compound & symmetry & case & theory & V/N [A^3/atom] \\
\hline
Ru4NiAl5 & C2/m, #12 & -1.5% axial strain in the [010] direction & HSE & 12.8 \\
Cr2OTeBr2 & Pmmn, #59 & 1 GPa & r2SCAN+rVV10 & 21.4 \\